First-principles data

Q: What does DFT-r2SCAN give for Hf2TiVSi4 (space group Pmm2, No. 25)?
A: The E_f is -0.39 eV/atom.

Task: estimate the DFT-PBE result for TaSiC2 (space group P3m1, No. 156) ((0001) biaxial strain, ε = +2%).
Answer: calculated band gap 0.00 eV

Task: estimate the DFT-r2SCAN result for a 2D form of HfSnS2Se2 (uniaxially strained in-plane by +3%, normal to a shortest lattice vector, remaining dimensions unchanged).
Answer: calculated band gap 0.00 eV

Task: estimate the DFT-PBEsol result for ordered Sn0.2Si0.3Ge0.5 (space group I-4m2, No. 119) (-2.4% [110] uniaxial strain).
Answer: unit-cell parameter a 4.037 Å, c 29.05 Å, crystal density 4.805 g/cm3, average nearest-neighbour interatomic distance 2.454 Å, minimum first-shell distance around Sn 2.591 Å and longest center-to-vertex distance in the Sn coordination polyhedron 2.591 Å

Task: estimate the DFT-PBEsol result for PdNi2 (space group Immm, No. 71) (magnetic ordering: ferromagnetic) (remark: doubtful: it includes the strain energy of another functional's geometry).
Answer: E_f 0.08 eV/atom

Task: estimate the DFT (LDA) result for Hf2ZrMoO8 (space group Amm2, No. 38).
Answer: highest spin moment of any atom 1.610 μB

Task: estimate the DFT-PBEsol result for vacancy-ordered double perovskite Cs2TeCl6 (space group Fm-3m) (at 1 GPa).
Answer: wavenumber of the lowest-lying optical phonon at the Brillouin zone centre (negative if imaginary) 50.87 1/cm and mean high-frequency relative permittivity 3.659

Q: What does WC give for Ga3Al4As7 (space group R3m) (R3m order with 14% unlike pairs) (remark: doubtful: it includes the strain energy of another functional's geometry)?
A: The total energy minus that of the R3m configuration in which 29% of pairs are unlike is -0.954 meV/atom.

Task: estimate the DFT-PBE result for TiVO4 (space group I-4m2, No. 119).
Answer: net magnetic moment μ 0.16 μ_B/atom

Q: What does DFT (LDA) give for ordered Sn0.2Si0.8C (space group R3m, No. 160) ((10-10) biaxial strain, ε = -1.2%)?
A: The calculated band gap is 0.82 eV.

Q: What does DFT-PBEsol give for CoPd3 (space group Pm-3m) (on the lattice of Pd3Ir) (remark: doubtful)?
A: The DOS near EF (about ±0.2 eV) is 1.659 states/eV per atom and the mean Fermi velocity ⟨vF⟩ is 2.181 10⁵ m/s.

Task: estimate the DFT-r2SCAN result for Cu6CoO4 (space group P42/nmc, No. 137).
Answer: highest spin moment of any atom 2.590 μB